DFT results

## gas-phase dissociative ionization e⁻ + SnMe2(OMe) → SnMe2⁺ + OCH3 + 2 e⁻
ωB97M-V//ωB97X-D3(BJ) results
remark: not checked against measurements
thermochemical onset at 0 K: 9.85 eV

## gas-phase electron-impact dissociative ionization IrClBr + e⁻ → Cl⁺ + IrBr + 2e⁻
ωB97M-V//ωB97X-D3(BJ) results
remark: not checked against measurements
thermochemical onset at 0 K: 16.86 eV

## the gas-phase dissociative ionization e⁻ + NEt → C2H5 + N⁺ + 2 e⁻, parent molecule: ethylnitrene
r²SCAN-D4//ωB97X-D3(BJ) results
remark: not checked against measurements
thermochemical onset at 0 K: 17.87 eV

## the gas-phase dissociative electron attachment e⁻ + MoCl(OMe) → Mo(OMe)⁻ + Cl
PBE0-D3(BJ)//ωB97X-D3(BJ) results
remark: not checked against measurements
thermochemical onset at 0 K: 3.78 eV

## gas-phase dissociative ionization e⁻ + MoO2(OiPr) → MoO2 + OiPr⁺ (rearranged) + 2 e⁻
B2GP-PLYP-D3(BJ)//ωB97X-D3(BJ) results
remark: not checked against measurements
thermochemical onset at 0 K: 10.30 eV

## gas-phase dissociative electron attachment e⁻ + Hf(MeCp)2Me(OMe) → Hf(MeCp)2(OMe)⁻ + CH3
r²SCAN-D4//ωB97X-D3(BJ) results
remark: not checked against measurements
thermochemical onset at 0 K: 2.47 eV

## gas-phase dissociative ionization e⁻ + SiHMe(OEt) → SiHMe + OEt⁺ (rearranged) + 2 e⁻
CCSD(T)//ωB97X-D3(BJ) results
remark: not checked against measurements
thermochemical onset at 0 K: 10.09 eV

## gas-phase ion-pair formation e⁻ + Ge(dmamp)2 → Ge(dmamp)⁺ + dmamp⁻ + e⁻, dmamp: 1-dimethylamino-2-methyl-2-propoxo
r²SCAN-D4//ωB97X-D3(BJ) results
remark: not checked against measurements
thermochemical onset at 0 K: 7.29 eV

## gas-phase dissociative electron attachment e⁻ + GaMe3(NH3) → GaMe2(NH3)⁻ (as loosely held pieces) + CH3
ωB97M-V//ωB97X-D3(BJ) results
remark: not checked against measurements
thermochemical onset at 0 K: 2.68 eV

## MoO$_2$Cl$_2$⁻/MoO$_2$Cl$_2$(py) DEA channel (gas phase, intact pyridine as the neutral fragment), py: pyridine
PBE0-D3(BJ)//ωB97X-D3(BJ) results
remark: not checked against measurements
thermochemical onset at 0 K: -1.81 eV

## reaction GeCl$_3$Br(g) + e⁻ → GeCl$_3$(g) + Br⁻(g)
B2GP-PLYP-D3(BJ)//ωB97X-D3(BJ) results
remark: not checked against measurements
thermochemical onset at 0 K: -0.04 eV

## MoF$_2$Cl⁺ formation from gas-phase MoF$_3$Cl (e⁻ + MoF$_3$Cl → MoF$_2$Cl⁺ + F + 2e⁻)
ωB97M-V//ωB97X-D3(BJ) results
remark: not checked against measurements
thermochemical onset at 0 K: 13.82 eV

## the gas-phase dissociative ionization e⁻ + MoCl2(NMe2) → MoCl2 + NMe2⁺ + 2 e⁻
ωB97M-V//ωB97X-D3(BJ) results
remark: not checked against measurements; a ground state's spin is unsure; the ion is taken intact, though it has a lower isomer
thermochemical onset at 0 K: 12.14 eV

## gas-phase dissociative ionization e⁻ + n-C3F7I → CF3CFCF2I + F⁺ + 2 e⁻, parent molecule: heptafluoro-1-iodopropane
B2GP-PLYP-D3(BJ)//ωB97X-D3(BJ) results
remark: this method's mean absolute error is over its lab check's limit
thermochemical onset at 0 K: 22.16 eV

## ion-pair production in the gas phase (e + RhF$_5$ → RhF$_4$⁺ + F⁻ + e)
ωB97M-V//ωB97X-D3(BJ) results
remark: not checked against measurements; a ground state's spin is unsure
thermochemical onset at 0 K: 10.41 eV

## ionizing electron collision with gas-phase CH$_2$FCH=CH$_2$ that yields the CHFCHCH$_2$ cation, a neutral H atom and 2 free electrons, parent molecule: 3-fluoropropene
PBE0-D3(BJ)//ωB97X-D3(BJ) results
thermochemical onset at 0 K: 11.27 eV